Simulation summary

- tetragonal Zn2SiS4 (I-4, No. 82): r²SCAN theoretical density 3.40 g/cm3, energy above the convex hull of competing phases 25 meV/atom, cohesive energy per atom 3.64 eV per atom
- tetragonal AcPtGa3 intermetallic (I4mm, No. 107): r²SCAN theoretical density 9.99 g/cm3, energy above the convex hull of competing phases 6 meV/atom, cohesive energy per atom 4.42 eV per atom, DOS(EF) 0.42 per eV per atom
- monoclinic Rh5IrSe8 (rhodium iridium selenide) (P2, No. 3): r²SCAN theoretical density 8.51 g/cm3, energy above the convex hull of competing phases 13 meV/atom
- orthorhombic LaTh2Ru3 intermetallic (Pmmn, No. 59): r²SCAN theoretical density 11.14 g/cm3, DOS(EF) 0.62 per eV per atom